Computed values

Ba2SrIn3Sn3H3 in R3 by r2SCAN0 (remark: doubtful: it includes the strain energy of another functional's geometry) -> energy of mixing ΔE_mix (reference states: BaInSnH and SrInSnH, both in space group P3m1) 0.418 meV atom⁻¹